We ran HSE06 on r²SCAN+rVV10 geometries on lutetium-doped wurtzite AlN (8.33% of cation sites) (biaxially strained (+1%) (0001) film, single Al44Lu4N48 SQS, coherent polarization reversal through the layered hexagonal phase) and found that its calculated band-gap energy (at the transition state) is 4.07 eV. We ran r²SCAN+rVV10 on perovskite-type SrTiO3 in which barium replaces 1 of the strontium atoms in 4 formula units ((111) film clamped to the lattice of SrRuO3, space group Pm) (remark: not checked against measurements; for one orientation of the dopants) and found that its calculated band-gap energy is 2.38 eV. We ran HSE on (Zn, Nb)-codoped w-GaN with Zn on 16.7% and Nb on 8.33% of cation sites (fully relaxed, single Ga36Zn8Nb4N48 SQS) (remark: this method missed its lab check) and found that its calculated band-gap energy (counting any defect levels) is 2.44 eV. When the P21/c monoclinic phase of ZrO2 with Ti dopants occupying 6.25% of cation sites (film constrained in plane to the (111) net of the polar phase, biaxially strained by 0%, own lowest-energy orientation, alloy modeled by one Zr30Ti2O64 SQS) is calculated with HSE06 on r²SCAN+rVV10 geometries (remark: not checked against measurements; the monoclinic phase is strongly distorted), the calculated band-gap energy (counting any defect levels) is 5.08 eV. When monolayer MoSSe (S-Mo-Se from bottom to top) on monolayer WSe2 with AbA CbC stacking (atomic planes listed from the bottom, A/B/C for anions, layers strained to share one in-plane unit cell) is calculated with DFT-LDA (remark: not checked against measurements), the calculated band-gap energy is 0.83 eV. When Pbca-phase ZrO2:Sn (Sn on 6.25% of cation sites) containing uncompensated vacancies on 3.12% of O sites (fully relaxed, single Zr30Sn2O62 SQS) is calculated with HSE06 on r²SCAN+rVV10 geometries (remark: not checked against measurements), the calculated band-gap energy (counting any defect levels) is 3.47 eV. When polar orthorhombic (Pca21) ZrO2 with Gd on 6.25% of the cation sites and compensating vacancies on 1.56% of the O sites (film constrained in plane to the (001) net of the polar phase, biaxially strained by +1%, own lowest-energy orientation, alloy modeled by one Zr30Gd2O63 SQS) is calculated with HSE06 on r²SCAN+rVV10 geometries (remark: not checked against measurements; 4f levels left out), the calculated band-gap energy (counting any defect levels) is 5.03 eV. We ran HSE06 on r²SCAN+rVV10 geometries on polar orthorhombic HfO2 with Ti substituting for 6.25% of the cations ((001)-oriented film at -2% biaxial strain, single Hf30Ti2O64 special quasirandom structure) (remark: not checked against measurements) and found that its calculated band-gap energy (counting any defect levels) is 4.71 eV. When Ga-doped, O-deficient tetragonal Hf0.5Zr0.5O2 (P42/nmc) with Ga on 12.5% of cation sites and compensating vacancies on 3.12% of O sites (film constrained in plane to the (111) net of the polar phase, biaxially strained by -2%, own lowest-energy orientation, alloy modeled by one Hf14Zr14Ga4O62 SQS) is calculated with r²SCAN (remark: not checked against measurements; the tetragonal cell is distorted, and is tetragonal only on average), the calculated band-gap energy (counting any defect levels) is 4.35 eV. When lanthanum-doped wurtzite Al0.75Sc0.25N (16.7% of cation sites) (0 GPa, one Al28Sc12La8N48 quasirandom supercell, spatially uniform +P to −P switching through P6_3/mmc) is calculated with HSE06 on r²SCAN+rVV10 geometries, the calculated band-gap energy (at the transition state) is 2.31 eV. When (Zn, Si)-codoped w-AlN with Zn on 16.7% and Si on 16.7% of cation sites ((0001)-oriented film at -3% biaxial strain, single Al32Zn8Si8N48 special quasirandom structure) is calculated with DFT-LDA (remark: the same calculation in HSE06 missed its lab check), the calculated band-gap energy (counting any defect levels) is 2.77 eV. We ran r²SCAN+rVV10 on Co-doped, O-deficient tetragonal HfO2 (P42/nmc) with Co on 6.25% of cation sites and compensating vacancies on 3.12% of O sites (fully relaxed, single Hf30Co2O62 SQS) (remark: not checked against measurements; the tetragonal cell is distorted, and is tetragonal only on average) and found that its calculated band-gap energy (counting any defect levels) is 2.27 eV. We ran HSE on Mn-doped, O-deficient tetragonal Hf0.5Zr0.5O2 (P42/nmc) with Mn on 3.12% of cation sites and compensating vacancies on 1.56% of O sites (fully relaxed, single Zr16Hf15MnO63 SQS) (remark: not checked against measurements) and found that its calculated band-gap energy (counting any defect levels) is 4.43 eV. When polar orthorhombic (Pca21) Hf0.5Zr0.5O2 with Pb on 6.25% of the cation sites and compensating vacancies on 3.12% of the O sites (fully relaxed, single Hf15Zr15Pb2O62 SQS) is calculated with r²SCAN (remark: not checked against measurements), the calculated band-gap energy (counting any defect levels) is 3.30 eV. When HfO2:(In,Nb) in the polar Pca2₁ phase, on 3.12% and 3.12% of cation sites respectively (zero stress, single Hf30InNbO64 SQS, lowest-energy unconstrained switching path found, 32 f.u. reversed) is calculated with HSE06 on r²SCAN+rVV10 geometries, the calculated band-gap energy (at the transition state) is 4.84 eV. When Sr-doped antipolar orthorhombic Pbca ZrO2 with 6.25% Sr on the cation sites and 3.12% charge-compensating O vacancies on the O sites (fully relaxed, single Zr30Sr2O62 SQS) is calculated with r²SCAN+rVV10 (remark: not checked against measurements), the calculated band-gap energy (counting any defect levels) is 4.15 eV. When zinc blende AlN with Zn on 16.7% of the cation sites and Zr on 16.7% of the cation sites (stress-free, one quasi-random Al32Zn8Zr8N48 cell) is calculated with GGA-PBEsol (remark: the same calculation in HSE06 missed its lab check), the calculated band-gap energy (counting any defect levels) is 1.90 eV. We ran HSE06 on r²SCAN+rVV10 geometries on polar orthorhombic (Pca21) HfO2 with Ga on 18.8% of the cation sites and compensating vacancies on 4.69% of the O sites (fully relaxed, single Hf26Ga6O61 SQS) (remark: not checked against measurements) and found that its calculated band-gap energy (counting any defect levels) is 5.36 eV. When the perovskite phase of LaScO3 ((001) epitaxial film at a biaxial misfit strain of -1%, P21/m phase) is calculated with DD-PBE0 on r²SCAN+rVV10 geometries (remark: not checked against measurements), the calculated band-gap energy is 6.06 eV. We ran HSE06 on r²SCAN+rVV10 geometries on lanthanum-doped wurtzite GaN (8.33% of cation sites) (zero stress, single Ga44La4N48 SQS, lowest-energy unconstrained switching path found, 48 f.u. reversed) and found that its calculated band-gap energy (at the transition state) is 2.71 eV. We ran r²SCAN+rVV10 on polar orthorhombic (Pca21) ZrO2 with Pb on 6.25% of the cation sites and compensating vacancies on 3.12% of the O sites (stress-free, one quasi-random Zr30Pb2O62 cell) (remark: not checked against measurements) and found that its calculated band-gap energy (counting any defect levels) is 3.19 eV. When HfO2:Sb (18.8 cat%) in the monoclinic P21/c phase with compensating V_O on 4.69% of sites (fully relaxed, single Hf26Sb6O61 SQS) is calculated with r²SCAN+rVV10 (remark: not checked against measurements), the calculated band-gap energy (counting any defect levels) is 2.13 eV. We ran HSE06 on r²SCAN+rVV10 geometries on lutetium-doped wurtzite GaN (16.7% of cation sites) ((0001) epitaxial film, -3% biaxial strain, alloy modeled by one Ga40Lu8N48 SQS, polarization reversal of 48 formula units along the lowest path found without constraints) and found that its calculated band-gap energy (at the transition state) is 3.13 eV. When Be-doped, O-deficient tetragonal HfO2 (P42/nmc) with Be on 6.25% of cation sites and compensating vacancies on 3.12% of O sites (fully relaxed, single Hf30Be2O62 SQS) is calculated with HSE (remark: not checked against measurements; the tetragonal cell is distorted, and is tetragonal only on average), the calculated band-gap energy (counting any defect levels) is 5.82 eV. When beryllium-doped wurtzite ZnO (25% of cation sites) ((0001)-oriented film at -1% biaxial strain, single Zn36Be12O48 special quasirandom structure) is calculated with r²SCAN+rVV10 (remark: the same calculation in HSE06 missed its lab check), the calculated band-gap energy (counting any defect levels) is 2.09 eV. When the 180° domain wall on (11-20) in wurtzite ZnS (the armchair inversion boundary, at +4% biaxial strain across the polar axis) is calculated with HSE06 on r²SCAN+rVV10 geometries (remark: not checked against measurements; small changes of the gap are unreliable), the calculated band-gap energy (of a single domain, on the supercell's k-mesh) is 3.01 eV, the calculated band-gap energy (with the walls, on the supercell's k-mesh) is 2.99 eV, the valence-band offset relative to a single domain is 0.03 eV and the CBM relative to the single-domain CBM is 0.01 eV. We ran HSE06 on r²SCAN+rVV10 geometries on Hf0.5Zr0.5O2 in the polar orthorhombic Pca2_1 phase ((001)-oriented film at 0% biaxial strain, single Hf16Zr16O64 special quasirandom structure) (remark: not checked against measurements) and found that its calculated band-gap energy is 5.72 eV. When polar orthorhombic (Pca21) Hf0.5Zr0.5O2 with Ga on 3.12% of the cation sites and Ta on 3.12% of the cation sites (stress-free, one quasi-random Hf15Zr15GaTaO64 cell, uniform polarization reversal with oxygen crossing the cation planes, through Pbcm) is calculated with HSE06 on r²SCAN+rVV10 geometries, the calculated band-gap energy (at the transition state) is 5.34 eV. When (Ca, Si)-codoped w-GaN with Ca on 25% and Si on 25% of cation sites (0 GPa, one Ga24Ca12Si12N48 quasirandom supercell, spatially uniform +P to −P switching through P6_3/mmc) is calculated with HSE06 on r²SCAN+rVV10 geometries, the calculated band-gap energy (at the transition state) is 1.95 eV. We ran optB86b-vdW on a 5-layer stack of WS2 in AbA BcB CaC AbA CaC stacking (stacking sequence read from the bottom up, capital letters denote anions) (remark: not checked against measurements) and found that its calculated band-gap energy is 1.08 eV. We ran r²SCAN on monolayer SnS in the SnS-type structure (ε_xx = ε_yy = +1%, geometry optimized from a polar structure) (remark: not checked against measurements) and found that its calculated band-gap energy is 1.98 eV. We ran HSE06 on r²SCAN+rVV10 geometries on erbium-doped wurtzite AlN (25% of cation sites) (0 GPa, one Al36Er12N48 quasirandom supercell, spatially uniform +P to −P switching through P6_3/mmc) (remark: 4f levels left out) and found that its calculated band-gap energy (at the transition state) is 2.79 eV.